Computed values

## Sr2YZn4Si4 in Immm
DFT (r2SCAN) results
electron occupation of the 4d subshell per yttrium atom: 2.3
normalized first moment of the occupied Y 4d projected density of states about EF: -2.16 eV
electron occupation of the 3d subshell per zinc atom: 9.9
normalized first moment of the occupied Zn 3d projected density of states about EF: -7.75 eV
electron occupation of the 3p subshell per silicon atom: 3.8
normalized first moment of the occupied Si 3p projected density of states about EF: -2.89 eV

## tetragonal Li2AmSiO4 in #121
DFT (r2SCAN) results
electron effective mass in the ab plane: 0.49 m0
electron effective mass along c: 0.56 m0

## Ba5Ho8Mn4O21 in I4/m
r2SCAN+U results
total magnetic moment without the 4f contribution: 0.00 μB per formula unit

## Na2Y(CO3)2(OH) in C2/c
r2SCAN+rVV10 results
energy above hull (E_hull): 6 meV per atom
atomization energy per atom: 5.59 eV atom⁻¹
density ρ: 3.09 g/cm3

## triclinic CeAg2CuCl8 in #2
r2SCAN+U+rVV10 results
net magnetization: 0.00 μB per atom

## Mg7In4 in P-6m2
DFT (r2SCAN) results
spectral reflectance R(λ) at 450 nm: 80 %
spectral reflectance R(λ) at 550 nm: 78 %
spectral reflectance R(λ) at 633 nm: 77 %
spectral reflectance R(λ) at 650 nm: 76 %

## Ca6(Te2O6)(TeO3)2Br4 in C2/m
DFT (r2SCAN) results
calculated smallest same-k valence-to-conduction gap with SOC: 4.20 eV

## CaYAg4 in Cmmm
DFT (r2SCAN) results
average QTAIM charge of Ca: 1.35 e
average QTAIM charge of Y: 1.64 e
average QTAIM charge of Ag: -0.75 e